Gd3InO6 (Ia-3) by DFT-r2SCAN -> ρ 7.50 g/cm3, formation energy with respect to competing phases 43 meV atom⁻¹, crystal binding energy relative to isolated atoms 6.35 eV atom⁻¹
HfTi3N (Pmn21) by DFT-r2SCAN -> ρ 7.18 g/cm3, formation energy with respect to competing phases 53 meV atom⁻¹, crystal binding energy relative to isolated atoms 5.88 eV atom⁻¹, D(E_F) 0.59 per eV per atom
pyrite-type RuS2 by DFT-r2SCAN -> ρ 6.14 g/cm3, formation energy with respect to competing phases -413 meV atom⁻¹, crystal binding energy relative to isolated atoms 4.77 eV atom⁻¹ [experiment: density 6.211 g/cm³ (laurite, calculated from X-ray cell), cohesive energy 4.87 eV per atom (heats of formation)]
Fe5Ni3 (P4/mmm) by DFT-r2SCAN -> ρ 8.31 g/cm3, formation energy with respect to competing phases 21 meV atom⁻¹, crystal binding energy relative to isolated atoms 4.72 eV atom⁻¹, D(E_F) 0.65 per eV per atom